Calculated properties

DFT-r2SCAN gives tetragonal CsTa12W14Sb4 (space group P4/mmm) a K0 of 106 GPa.

DFT-r2SCAN predicts that monoclinic Rb2Hg3C22 (space group P2/m) has a mass per unit volume of 4.50 g/cc, a formation energy ΔEcp relative to the most competing phases of 30 meV atom⁻¹, a cohesive energy (E_coh) of 6.34 eV/atom and an electronic DOS g(EF) of 0.18 per eV per atom.

r2SCAN+rVV10 predicts that tetragonal GaAlSe3 (space group I41/amd) has a cell volume per atom of 24.9 Å³/atom.

HSE06+TS (on r2SCAN+rVV10's structures) predicts that Ba2N (space group R-3m) (scheme: MBD-FI, parts: layers) has an exfoliation energy from HSE06 with the Tkatchenko–Scheffler correction of 112.0 meV/Å².

r2SCAN+rVV10 predicts that monoclinic NaTl2Cd(PO4)3 (space group C2/c) has an E_f of -1.98 eV/atom.

r2SCAN+rVV10 gives Ba2SrTi2O7 (space group I4/mmm) a modulus of rigidity of 70 GPa and a Young's modulus E of 180 GPa.

DFT-r2SCAN predicts that the (110) surface of Ni5Ga2Al (space group Cmmm) (no spin) has a WF of 4.47 eV.

DFT-r2SCAN gives the (001) surface of Ca2ZrO4 (space group Pbca) a surface energy of 0.99 J/m2.

B3LYP gives orthorhombic Mg2PtO4 (space group Imma) a total magnetic moment per atom of 0.00 Bohr magnetons per atom.

DFT-r2SCAN gives rhombohedral Ti2CoAl3 (space group R-3m) a total magnetic moment per atom of 0.45 Bohr magnetons per atom.

DFT-r2SCAN predicts that Ga14RhSiN16 (space group Cm) has a K0 of 195 GPa.

DFT-r2SCAN predicts that tetragonal YB2C2 (space group P4/mbm) has a total magnetic moment per atom of 0.00 Bohr magnetons per atom.

DFT-r2SCAN predicts that Y2Ru3Si3 (space group P4/nmm) has a calculated band gap Eg of 0.00 eV.

r2SCAN+rVV10 predicts that the (0001) face of trigonal WSeS (space group P-3m1) (remark: about 0.7 eV more on a face of like energy) has a semi-local DFT ionization potential (IP) of 4.13 eV and a semi-local DFT electron affinity (EA) of 3.53 eV.

DFT-r2SCAN predicts that Li3Ga4SbTe6 (space group R3) has a modulus of rigidity of 17 GPa and a Young's modulus E of 44 GPa.

r2SCAN+rVV10 predicts that trigonal KLa7Pt2Rh2Te6 (space group P-3m1) has a cell volume per atom of 30.6 Å³/atom.